bare molybdenum(110), reaction Mo(CO)6 → Mo(CO)5* + CO* at a full inhibitor layer of HCOOH (bound by HCOOH → CHO2* + ½ H2; 7.2 per nm²), less one molecule per cell,, 1.54 nm² cell, gas at 10 Pa | transition-state theory on r2SCAN+rVV10 (remark: not checked against measurements; from a constrained structure, not a true saddle; the inhibitors move aside, over an unknown barrier; the top may be a constrained point on the way into the layer; with estimated vibrations) | log10(net TOF / s⁻¹) at 150 °C, without competing reactions: -12.4 | log10(net TOF / s⁻¹) at 250 °C, without competing reactions: -10.7 | log10(net TOF / s⁻¹) at 350 °C, without competing reactions: -9.6
clean TiC(100), reaction C4H9S* → C4H9* + S* at a full inhibitor layer of butanethiol (bound by BuSH → C4H9S* + H*; 2.5 per nm²), 1.21 nm² cell | transition-state theory on rev-vdW-DF2//r2SCAN+rVV10 (remark: r2SCAN+rVV10 missed its lab check on layers' densities and losses; a product that is written as adsorbed lies loose; the loss may only thin the layer; the product can fall back, so it assumes a further step that takes 1 s; the products may lie far above their lowest places; with estimated vibrations) | log10(net TOF / s⁻¹) at 150 °C, without competing reactions: -5.5 | log10(net TOF / s⁻¹) at 250 °C, without competing reactions: -4.3 | log10(net TOF / s⁻¹) at 350 °C, without competing reactions: -3.4 | log10(net TOF / s⁻¹) at 450 °C, without competing reactions: -2.8
wurtzite CoO(0001) with 5.7 bridging OH per nm² (a model of native cobalt oxide), reaction Ru(tmm)(CO)3 → Ru(tmm)(CO)2* + CO (Ru(tmm)(CO)3 = tricarbonyl(trimethylenemethane)ruthenium) at a full inhibitor layer of ethanol (bound by EtOH + OH* → C2H5O* + H2O; 5.7 per nm²), 1.40 nm² cell, gas at 10 Pa | transition-state theory on optB88-vdW//r2SCAN+rVV10 (remark: not checked against measurements; from a constrained structure, not a true saddle; the final products' energy is unknown; the inhibitors move aside, over an unknown barrier; this method nearly closes the oxide's gap; with estimated vibrations) | log10(net TOF / s⁻¹) at 150 °C, without competing reactions: -43.0 | log10(net TOF / s⁻¹) at 250 °C, without competing reactions: -34.9 | log10(net TOF / s⁻¹) at 350 °C, without competing reactions: -29.4
bare tungsten(110), reaction C2H5S* + H2O → C2H6S + OH* at a full inhibitor layer of diethyl sulfide (bound by Et2S → C2H5S* + C2H5*; 2.7 per nm²), 1.48 nm² cell, gas at 10 Pa | transition-state theory on rev-vdW-DF2//r2SCAN+rVV10 (remark: r2SCAN+rVV10 missed its lab check on layers' densities and losses; the loss may only thin the layer; the reference surface relaxed to a lower form) | log10(net TOF / s⁻¹) at 150 °C, without competing reactions: -13.3 | log10(net TOF / s⁻¹) at 250 °C, without competing reactions: -9.7 | log10(net TOF / s⁻¹) at 350 °C, without competing reactions: -7.3 | log10(net TOF / s⁻¹) at 450 °C, without competing reactions: -5.6